First-principles data

Q: What does r2SCAN molecular dynamics give for one impact of a neutral 5 eV Cl atom on reconstructed F-terminated amorphous SiO2 (incidence along the surface normal, lateral distance 0.56 Å to the F atom 1.4 Å below the top and 0.92 Å to the Si atom 2.3 Å below the top, slab temperature 0 K) (remark: the total energy wasn't well conserved; one trajectory, not a mean; a learned potential made the glass)?
A: The kinetic energy of the retained atoms at the end of the 412 fs run is 1.30 eV, the net potential energy gained by the end of the 412 fs simulation is 0.97 eV and the cumulative energy removed by heat-bath damping at the end of the run (t = 412 fs) is 1.75 eV.

Task: estimate the r2SCAN molecular dynamics result for one impact of a neutral 50 eV Ar atom on β-phase Si3N4(0001) with NH2 at 6.0 and NH at 6.0 per nm², following replacement of 4.0 NH2 per nm² with F (incidence along the surface normal, lateral distance 1.43 Å to the F atom 0.2 Å below the top and 1.64 Å to the H atom 0.8 Å below the top, slab temperature 0 K) (remark: one trajectory, not a mean).
Answer: kinetic energy of the retained atoms at the end of the 316 fs run 12.27 eV, net potential energy gained by the end of the 316 fs simulation 18.79 eV and cumulative energy removed by heat-bath damping at the end of the run (t = 316 fs) 19.52 eV

Task: estimate the r2SCAN molecular dynamics result for one impact of a neutral 25 eV Ar atom on fluorinated monoclinic HfO2(-111), with 18.3 F per nm², after adding 6.1 HF per nm² (incidence along the surface normal, lateral distance 1.12 Å to the H atom 2.2 Å below the top and 0.58 Å to the O atom 2.9 Å below the top, slab temperature 0 K) (remark: the total energy wasn't well conserved; one trajectory, not a mean).
Answer: kinetic energy of the retained atoms at the end of the 375 fs run 6.78 eV, net potential energy gained by the end of the 375 fs simulation 7.60 eV and cumulative energy removed by heat-bath damping at the end of the run (t = 375 fs) 9.94 eV

Task: estimate the r2SCAN molecular dynamics result for one impact of a neutral 25 eV Cl atom on silicon (100) (clean p(2×2) buckled-dimer starting surface, added fluorine coverage 13.5 nm⁻²) (0° incidence (along the normal), aimed 0.1 Å from the top Si atom, passing an F 0.8 Å above the top at 1.30 Å and another F 0.6 Å above the top at 1.50 Å, slab temperature 0 K) (remark: one trajectory, not a mean).
Answer: kinetic energy of the retained atoms at the end of the 334 fs run 8.96 eV, net potential energy gained by the end of the 334 fs simulation 10.06 eV and cumulative energy removed by heat-bath damping at the end of the run (t = 334 fs) 6.32 eV